| Formula | Method | Remark | Result |
|---|---|---|---|
| orthorhombic MgB$_4$(101) on TiO$_2$(100) [P4$_2$/mnm] | r²SCAN+rVV10 with HSE06 band edges | - | VBO (MgB$_4$ relative to TiO$_2$) 3.03 eV; CBO (MgB$_4$ relative to TiO$_2$) 0.332 eV |
| ZrSi2-type HfGe$_2$(010) deposited on fcc Au(110), coincidence cell 4 | r²SCAN+rVV10 | - | interface separation energy 2.63 J/m²; minimum atom–atom distance between film and substrate 2.67 Å; CPD -1.22 eV |
| junction between GaP$_{1-x}$Sb$_x$ (x = 0.0625) and GaP on a (001) GaP substrate | HSE06 with spin–orbit coupling | - | CBO (GaP relative to GaP$_{0.9375}$Sb$_{0.0625}$) 0.0527 eV; VBO (GaP$_{0.9375}$Sb$_{0.0625}$ relative to GaP) 0.274 eV; calculated band gap of GaP$_{0.9375}$Sb$_{0.0625}$ 1.89 eV; calculated band gap of GaP 2.22 eV |
| Pm-3m LaCd(100) on P4/nmm WO3(001) | r²SCAN+rVV10 | - | minimum atom–atom distance between film and substrate 2.46 Å; interfacial dipole -2.92 eV |
| pyrite-type PdAs$_2$(110) deposited on tetragonal Sr$_2$Nb$_5$O$_9$(001), coincidence cell 2 | r²SCAN+rVV10 | - | interface separation energy 1.17 J/m²; minimum atom–atom distance between film and substrate 2.77 Å; CPD 3.51 eV |
| monolayer MoSi2N4 on W(110) | r²SCAN+rVV10 with HSE06 band edges | this method failed a lab check: a barrier's change between two contacts, against spectra | n-type Schottky barrier height 0.460 eV; p-type Schottky barrier height 1.92 eV |
| fcc Ag(100) deposited on orthorhombic SrBi$_2$Ta$_2$O$_9$(100) | r²SCAN+rVV10 | - | minimum atom–atom distance between film and substrate 2.23 Å; interfacial dipole -1.16 eV |
| 1L-GaTe contacted by Bi(0001) | r²SCAN+rVV10 with HSE06 band edges | this method failed a lab check: a barrier's change between two contacts, against spectra | n-type Schottky barrier height 0.475 eV; p-type Schottky barrier height 1.65 eV |
| cubic FeNi$_3$(100)/tetragonal RbAlF$_4$(001) contact | r²SCAN+rVV10 with HSE06 band edges | this method failed a lab check: a barrier's change between two metals on one substrate | n-type Schottky barrier height 6.62 eV; p-type Schottky barrier height 3.04 eV |
| ZnO/Mg0.125Zn0.875O on In0.3125Al0.6875N(0001) | HSE06 with spin–orbit coupling | - | CBO (Mg$_{0.125}$Zn$_{0.875}$O relative to ZnO) 0.170 eV; calculated band gap of ZnO 2.47 eV; calculated band gap of Mg$_{0.125}$Zn$_{0.875}$O 2.74 eV |
| InOBr on arsenene | r²SCAN+rVV10 with HSE06 band edges | - | CBO (InOBr relative to arsenene) -0.701 eV |
| monoclinic Hf$_2$Te(001) deposited on hexagonal Ti(10$\bar{1}$0) | r²SCAN+rVV10 | - | interface separation energy 2.55 J/m²; minimum atom–atom distance between film and substrate 2.75 Å; CPD -0.573 eV |